{"formula": "monoclinic Sn8Rh4LaCa3", "sg": "Cm", "case": "at 2 gigapascals", "xc": "DFT (r2SCAN)", "calculated band gap [eV]": 0.00}
{"formula": "orthorhombic Pb3HgSe2Te2", "sg": "Cmmm", "case": "(010) in-plane biaxial strain of +2.4%, no out-of-plane cell relaxation", "xc": "vdW-DF2", "average in-plane stress (tensile positive) [GPa]": 1.954}